Computed values

Q: What does HSE12s+SOC give for the (110) surface of V2MoPd (space group P4/mmm) (6.5 Å film)?
A: The DOS within ~0.2 eV of E_F is 0.669 states/eV per atom.